Calculated properties

intermetallic Nb2WMo6 [C2/m] / PET-OMAD-S (machine-learned potential) / compression modulus 241 GPa